{"formula": "ordered AgI₀.₂₅Cl₀.₇₅", "sg": "#221", "xc": "r2SCAN", "CBM effective mass [m_0]": 0.26}
{"formula": "BaNb2O6", "sg": "P4/mmm", "xc": "rev-vdW-DF2", "remark": "doubtful", "CBM effective mass [m_0]": 0.41}
{"formula": "CdInAlTe₄", "sg": "#82", "xc": "PBEsol", "CBM effective mass [m_0]": 0.13}
{"formula": "Al₂InGaTe₂SeS", "sg": "#8", "xc": "rVV10", "CBM effective mass [m_0]": 0.21}
{"formula": "NaCuZnSnSe₄", "sg": "#82", "xc": "r2SCAN", "CBM effective mass [m_0]": 0.11}
{"formula": "Mg₃PCl₃", "sg": "#221", "xc": "BEEF-vdW", "CBM effective mass [m_0]": 0.36}
{"formula": "K₂Al₂Se₃S", "sg": "#1", "xc": "WC", "CBM effective mass [m_0]": 0.31}
{"formula": "CsK₂In₂I₅", "sg": "#12", "xc": "r2SCAN", "CBM effective mass [m_0]": 0.59}
{"formula": "Cs₂RbK₃TeS₂Se₃", "sg": "#1", "xc": "LDA", "CBM effective mass [m_0]": 0.32}
{"formula": "Sn₂MgO₂Cl₂", "sg": "#12", "xc": "r2SCAN+rVV10", "CBM effective mass [m_0]": 0.45}
{"formula": "In2SnCl2Br2", "sg": "C2/m", "xc": "SCAN+rVV10", "CBM effective mass [m_0]": 0.50}
{"formula": "ZrPtS₂Se₂", "sg": "#12", "xc": "r2SCAN+rVV10", "remark": "doubtful: the gap is so narrow that the bands may be inverted", "CBM effective mass [m_0]": 0.42}
{"formula": "CsNaZnO₂", "sg": "#15", "xc": "optB88-vdW", "CBM effective mass [m_0]": 0.32}
{"formula": "Sr₄H₅F₃", "sg": "#215", "xc": "EV93", "CBM effective mass [m_0]": 1.15}
{"formula": "Rb4GaBr5", "sg": "I4", "xc": "rev-vdW-DF2", "CBM effective mass [m_0]": 0.77}
{"formula": "ordered ZnS₀.₄Te₀.₆", "sg": "#119", "xc": "PBEsol+D3(BJ)", "CBM effective mass [m_0]": 0.11}